DFT results

Compound	Symmetry	Functional	Remark	ΔH_mix relative to TaTe2 (C2/m) and TaSe2 (C2/m) [meV/atom]
Ta3Te2Se4	Cm	LDA	doubtful: it includes the strain energy of another functional's geometry	2.753